formula & case & functional & remark & base-10 logarithm of the rate constant (s⁻¹) at 100 °C, with the adsorbed state as the initial state & base-10 logarithm of the rate constant (s⁻¹) at 200 °C, with the adsorbed state as the initial state & base-10 logarithm of the rate constant (s⁻¹) at 300 °C, with the adsorbed state as the initial state & base-10 logarithm of the rate constant (s⁻¹) at 400 °C, with the adsorbed state as the initial state \\
\hline
α-cristobalite SiO2(101) with 4.9 single silanols per nm² & reaction O-H* + VCp2 → O-V(C5H5)* + CpH (first ligand exchange), 1.63 nm² cell & transition-state theory on HSE06-D3(BJ)//r2SCAN+rVV10 & r2SCAN+rVV10 missed its lab check on barriers; a second program differs on some of this step's energies; the products lie above the transition state & -1.9 & 1.2 & 3.2 & 4.6 \\